compound, system, theory, remark, "change in transition-state energy from the clean surface, with both energies relative to the gas [eV]"
MoO₂F₂(ads) → MoOF₂(ads) + O(ads) on Mo(110) at a CH₃ precoverage of 7.1 nm⁻², 1.12 nm² cell, RPBE//rev-vdW-DF2, the clean surface was searched harder than the layer, 2.30
Si₃H₈(ads) → SiH₃SiH₂(ads) + SiH₃(ads) on Si-terminated TiSi₂(111) (C54 phase) precovered with 10.3×10¹⁴ CH₃ per cm², 1.36 nm² cell, RPBE//rev-vdW-DF2, "the layer has a lower arrangement that the search missed; the surface itself rearranges; may include a further rebuilding of the surface; only an estimate, as no saddle converged; it binds differently on the clean surface", 2.87